{"formula": "InP (F-43m) at a substitutional N doping level of 3.1×10²⁰ cm⁻³ (P-site dopant fraction x = 1.56%)", "case": "neutral impurity under periodic boundary conditions, site-symmetry group -43m, cell constrained to the undoped r2SCAN+rVV10 lattice", "xc": "r2SCAN", "remark": "not checked against measurements", "mean nearest-neighbor distance of N [Å]": 2.249, "displacement of N from the lattice site [Å]": 0.00, "mean nearest-neighbor distance of the replaced atom in the undoped host [Å]": 2.549}
{"formula": "ordinary Si-O bond near the interface of Si4O5N2 with Si(001)", "case": "1.4 Å into the amorphous Si4O5N2 from interface 1, total charge 0, reaction: among the atoms of Si-O + HF, a step that breaks F-H and forms Si-F and O-H", "xc": "HSE06", "remark": "one path at one site in one model; not checked against measurements", "energy of the initial state relative to the neutral site alone and HF in the gas [eV]": -0.28, "energy of the final state relative to the neutral site alone and HF in the gas [eV]": 0.30}
{"formula": "Ni3Si", "sg": "Pm-3m", "case": "Al diffusion via vacancies, substitutional on the Ni site, paired with V_Ni", "xc": "r2SCAN", "Bader charge of Al (at the transition state) [e]": 2.14, "magnetic moment of Al (at the transition state) [μB]": 0, "relaxation volume (at the transition state) [Å³]": 2.3, "shortest Al-Ni distance (at the transition state) [Å]": 2.31, "shortest Al-Si distance (at the transition state) [Å]": 2.59}
{"formula": "polar orthorhombic (Pca21) Hf0.5Zr0.5O2 with Tb on 6.25% of the cation sites and compensating vacancies on 1.56% of the O sites", "case": "stress-free, one quasi-random Hf15Zr15Tb2O63 cell", "xc": "r2SCAN+rVV10", "remark": "not checked against measurements", "mean optical permittivity": 4.83}
{"formula": "HF2⁻ attack on a SnF3-OSn(OH)3 cluster representing SnO2 with Sn–O bond rupture in aqueous medium", "case": "3 additional explicit waters, etchant concentration 1 mol/L, via initial coordination of the entering group to the metal", "xc": "PBE0-D3(BJ)/SMD//B3LYP-D4", "remark": "this method missed its lab check; the metal has fewer neighbors than in many solids, so may react far more easily than its film; the metal may hold too few waters; ωB97M-V's barriers on metals are below measured ones; forms with a further bridge, which can be much lower, were left out", "Gibbs energy barrier at 25 °C (largest rise from the reactants or any minimum reached first) [kJ/mol]": 86.6, "log10 of the Eyring rate per bond in s⁻¹ (25 °C, 1 mol/L of etchant)": -2.4}
{"formula": "thermal ALD Ru on Ru(10-11), pulse sequence Ru(C5H5)(CO)2(C2H5) → O3", "case": "doses: 10 Pa for 2 s then 100 Pa for 10 s, with 5 s purges", "xc": "a mean-field microkinetic model on r2SCAN+rVV10//rev-vdW-DF2 (worse than guessing on published processes)", "remark": "this model missed its lab check; the model has no sink for the precursor's carbon, so any that stays limits growth; saturation is unsure, as dense layers rebuild the surface; no growth of Ru, with solid RuO2 favoured; that may be false, as this functional puts deposition too far uphill", "net Ru growth per cycle (100 °C) [atoms/nm²]": 0.00}
{"formula": "c-BN", "case": "H(i)–C(B) center, charge -1, spin 1/2, about Cs symmetry, nucleus: H with 1 C at 1.03 Å, part of the defect, 1.03 Å from the atom with the most spin", "xc": "HSE06", "remark": "this charge is never the stable one", "principal ¹H hyperfine value (smallest in size) [MHz]": -24.7, "principal ¹H hyperfine value (middle in size) [MHz]": 28.2, "principal ¹H hyperfine value (largest in size) [MHz]": -32.6}
{"formula": "amorphous SiOCN with 11% H (modelled as Si40O40N18C10H14)", "case": "reaction Si-O + CH3OH → Si-OCH3 + H-O of one molecule with one Si-O bond, at one 1.68 Å bond picked for a low product, with the attacked Si bonded to 2 O, 1 N and 1 C, and the leaving O to 2 Si at an angle of 153° to the bond, at the transition state", "xc": "r2SCAN+rVV10", "remark": "the glass is a bond-switching model", "Bader charge of the attacked Si [e]": 2.99, "Bader charge of the leaving O [e]": -1.54, "Bader charge of the molecule's O [e]": -1.34, "Bader charge of the transferred H [e]": 0.68}
{"formula": "GaAlAs2:Zn (P-4m2, [Zn] = 6.8×10²⁰ cm⁻³, 6.25% of Al sites)", "case": "non-SOC calculation, ordered alloy host at its undoped r2SCAN lattice constants, periodic neutral impurity array", "xc": "TASK on r2SCAN geometries", "remark": "the same calculation in HSE06 missed its lab check", "optical effective mass along c (undoped host with as many holes in rigid bands) [m_e]": 0.475, "optical effective mass perpendicular to c (undoped host with as many holes in rigid bands) [m_e]": 0.480}
{"formula": "CuCl adsorbate on Al/Cu-terminated θ-phase CuAl2(101)", "xc": "optB88-vdW//rev-vdW-DF2", "remark": "the same calculation in rev-vdW-DF2 missed its lab check", "adsorption energy (negative if bound) [eV]": -3.44, "formation energy (against Cu(s), HCl(g) and H2(g)) [eV]": -1.42}
{"formula": "amorphous oxide of In and Ga in the atomic ratio 1:1", "case": "In atom (bonded to 6 O; 3.79 Å from the defect) at an O vacancy with one H 2.1 Å away (charge -1; as H on metal; the missing O was bonded to 2 In and 1 Ga; the metals nearest to the vacant site are Ga at 1.6 Å, In at 2.0 Å, In at 2.2 Å, In at 3.7 Å and Ga at 3.7 Å)", "xc": "LAK on r2SCAN geometries", "remark": "such values missed their lab check, which had only other elements; a learned potential made the glass; it may ionize in a larger cell; metals trap two of the electrons, and in HSE06 such forms are almost never as stable as charge +1; the sign means little, as η is near 1", "quadrupole coupling C_Q of ¹¹⁵In [MHz]": -195}
{"formula": "elementary step CHCCHCH(O)CCHC* + * → CHCCH(O)CHCCH* + C* on Rh(100)", "xc": "RPBE//rev-vdW-DF2", "remark": "not checked against measurements", "reaction energy (each species adsorbed separately) [eV]": -0.77}